crystal	space group	functional	result
MnP-type nickel monosilicide	-	r²SCAN	mean atoms-in-molecules (AIM) charge on Ni -0.52 e; mean atoms-in-molecules (AIM) charge on Si 0.52 e
BiCuSrAs	P4/nmm, No. 129	r2SCAN+rVV10	theoretical band gap including spin-orbit coupling 0.00 eV
CuAgYTe3	P2_1/m, No. 11	r2SCAN+rVV10	centroid of the occupied Te 5s PDOS (EF = 0) -11.17 eV; electron occupation of the 5p subshell per tellurium atom 4.6; centroid of the occupied Te 5p PDOS (EF = 0) -2.68 eV
Ca2LaHfAs4	P2/m	r2SCAN+rVV10	G-modulus 33.8 GPa; Young's modulus E 86.7 GPa; Poisson's ratio 0.28; volumetric mass density 5.73 g cm⁻³; bulk modulus B 67.0 GPa; universal anisotropic index 1.3